{"formula": "SrZnSb3", "sg": "C2/m", "xc": "r²SCAN", "formation energy [eV/atom]": -0.5}
{"formula": "HfZnP", "sg": "R-3m", "xc": "r2SCAN+rVV10", "formation energy [eV/atom]": -0.7}